Calculations on CoNiSi₂Ta [I4̄m2] with GGA-PBE yield a formation enthalpy of -0.45 eV/atom.

With r²SCAN, we obtain for AlCuNi [P3m1] (remark: doubtful: it includes the strain energy of another functional's geometry) a formation enthalpy of -0.14 eV/atom.

Calculations on CoGe₄Ni₂Pd [Pm] with GGA-PBEsol yield a formation enthalpy of -0.37 eV/atom.

Calculations on WTeO6 [P4cc] with GGA-PBEsol yield a formation enthalpy of -1.53 eV/atom.

Calculations on As₄Eu₂GeNa₄ [Cc] with PBE+U yield a formation enthalpy of -0.66 eV/atom.

Calculations on HfN₂V [Pmmm] with SevenNet-0 (machine-learned potential) yield a formation enthalpy of -1.31 eV/atom.

Experiment gives AgBiSe2 (P-3m1) a formation enthalpy of -94.1 kJ/mol (298 K, EMF). With GGA-PBE, we obtain for silver bismuth diselenide (AgBiSe₂) [P4/mmm] a formation enthalpy of -0.17 eV/atom.

With GGA-PBEsol, we obtain for HfGe2SiO8 [P3] a formation enthalpy of -2.36 eV/atom.

With SevenNet-0 (machine-learned potential), we obtain for GeSiO4 [Cmmm] a formation enthalpy of -2.13 eV/atom.

With GGA-PBE, we obtain for ordered Ge₁.₅Si₁.₅N₄ [P6̄] a formation enthalpy of -0.60 eV/atom.

Calculations on C₂GeHgZr₄ [P6̄m2] with PET-MAD-S 1.6 (machine-learned potential) yield a formation enthalpy of -0.84 eV/atom.

Calculations on Ga3P2As [P3m1] with PBEsol+D3(BJ) yield a formation enthalpy of -0.31 eV/atom.